Simulation summary

According to r²SCAN, Mg2ZnMoN4 in I-42m (remark: signs depend on the cell's orientation) has a piezoelectric strain coefficient (d14) of -4.8 pC/N and a piezoelectric strain coefficient (d36) of -3.9 pC/N. According to r²SCAN, Ag2AlAsS4 in P1 (remark: signs depend on the cell's orientation) has a piezoelectric strain coefficient (d21) of -8.2 pC/N, a piezoelectric strain coefficient (d22) of 9.1 pC/N, a piezoelectric strain coefficient (d23) of -3.3 pC/N, a piezoelectric strain coefficient (d24) of 8.9 pC/N, a piezoelectric strain coefficient (d25) of 1.3 pC/N and a piezoelectric strain coefficient (d26) of 23.4 pC/N. At the r²SCAN level, barium dititanate in C2 (remark: signs depend on the cell's orientation) shows a piezoelectric strain coefficient (d14) of -1.7 pC/N, a piezoelectric strain coefficient (d16) of -1.4 pC/N, a piezoelectric strain coefficient (d21) of 1.8 pC/N, a piezoelectric strain coefficient (d22) of -9.9 pC/N, a piezoelectric strain coefficient (d23) of 4.2 pC/N and a piezoelectric strain coefficient (d25) of -1.9 pC/N. At the r²SCAN level, tellurium dioxide in C2 (remark: signs depend on the cell's orientation) shows a piezoelectric strain coefficient (d34) of -200 pC/N and a piezoelectric strain coefficient (d36) of 82.5 pC/N. At the r²SCAN level, gallium vanadate in Pnc2 (remark: signs depend on the cell's orientation) shows a piezoelectric strain coefficient (d15) of -3.9 pC/N, a piezoelectric strain coefficient (d24) of 194 pC/N, a piezoelectric strain coefficient (d31) of 1.2 pC/N, a piezoelectric strain coefficient (d32) of -0.6 pC/N and a piezoelectric strain coefficient (d33) of 4.4 pC/N. According to r2SCAN+rVV10 and r2SCAN, AgCdInS3 in Cm (remark: signs depend on the cell's orientation) has a piezoelectric strain coefficient (d31) of -1.7 pC/N, a piezoelectric strain coefficient (d32) of 5.7 pC/N, a piezoelectric strain coefficient (d33) of -4.0 pC/N and a piezoelectric strain coefficient (d35) of -10.9 pC/N. According to r2SCAN+rVV10 and r2SCAN, ZnAl2Te3Se in P1 (remark: signs depend on the cell's orientation) has a piezoelectric strain coefficient (d21) of 0.3 pC/N, a piezoelectric strain coefficient (d22) of -0.6 pC/N, a piezoelectric strain coefficient (d23) of -0.2 pC/N, a piezoelectric strain coefficient (d24) of 0.0 pC/N, a piezoelectric strain coefficient (d25) of 1.8 pC/N and a piezoelectric strain coefficient (d26) of 0.2 pC/N. According to r²SCAN, MgPtO3 in R3c (remark: signs depend on the cell's orientation) has a piezoelectric strain coefficient (d15) of -1.9 pC/N, a piezoelectric strain coefficient (d22) of -1.2 pC/N, a piezoelectric strain coefficient (d31) of -1.7 pC/N and a piezoelectric strain coefficient (d33) of 2.8 pC/N. According to r2SCAN+U and HSE06, Zn2FeWO6 in P1 (remark: signs depend on the cell's orientation) has a piezoelectric strain coefficient (d11) of -2.6 pC/N, a piezoelectric strain coefficient (d12) of 3.4 pC/N, a piezoelectric strain coefficient (d13) of 0.5 pC/N, a piezoelectric strain coefficient (d14) of -4.2 pC/N, a piezoelectric strain coefficient (d15) of 11.8 pC/N and a piezoelectric strain coefficient (d16) of 1.1 pC/N. At the r2SCAN+rVV10 and r2SCAN level, ordered GaSb0.75As0.25 in I-42m (remark: signs depend on the cell's orientation) shows a piezoelectric strain coefficient (d14) of -5.0 pC/N and a piezoelectric strain coefficient (d36) of -4.9 pC/N. According to r2SCAN+U and HSE06, MnP4O12 in P21 (remark: signs depend on the cell's orientation) has a piezoelectric strain coefficient (d14) of 0.4 pC/N, a piezoelectric strain coefficient (d16) of 1.3 pC/N, a piezoelectric strain coefficient (d21) of -1.2 pC/N, a piezoelectric strain coefficient (d22) of 1.6 pC/N, a piezoelectric strain coefficient (d23) of 2.4 pC/N and a piezoelectric strain coefficient (d25) of 1.7 pC/N. According to r²SCAN, Ba2NbO(PO4)2F in P21 (remark: signs depend on the cell's orientation) has a piezoelectric strain coefficient (d14) of 0.7 pC/N, a piezoelectric strain coefficient (d16) of 0.6 pC/N, a piezoelectric strain coefficient (d21) of 0.4 pC/N, a piezoelectric strain coefficient (d22) of -1.0 pC/N, a piezoelectric strain coefficient (d23) of 0.4 pC/N and a piezoelectric strain coefficient (d25) of -0.9 pC/N. According to r²SCAN, Rb2SnO2 in P212121 (remark: signs depend on the cell's orientation) has a piezoelectric strain coefficient (d14) of -6.2 pC/N, a piezoelectric strain coefficient (d25) of -9.3 pC/N and a piezoelectric strain coefficient (d36) of -2.9 pC/N. According to r²SCAN, ZnBe2Se3 in Cc (remark: signs depend on the cell's orientation) has a piezoelectric strain coefficient (d31) of -0.7 pC/N, a piezoelectric strain coefficient (d32) of -0.9 pC/N, a piezoelectric strain coefficient (d33) of 1.6 pC/N and a piezoelectric strain coefficient (d35) of -0.2 pC/N. According to r2SCAN+U and HSE06, InV3O8 in P1 (remark: signs depend on the cell's orientation) has a piezoelectric strain coefficient (d21) of 8.3 pC/N, a piezoelectric strain coefficient (d22) of -4.6 pC/N, a piezoelectric strain coefficient (d23) of -3.5 pC/N, a piezoelectric strain coefficient (d24) of 4.4 pC/N, a piezoelectric strain coefficient (d25) of 2.1 pC/N and a piezoelectric strain coefficient (d26) of -1.8 pC/N. At the r²SCAN level, CuMg2AlSe4 in I-42m (remark: signs depend on the cell's orientation) shows a piezoelectric strain coefficient (d14) of -7.2 pC/N and a piezoelectric strain coefficient (d36) of -3.4 pC/N.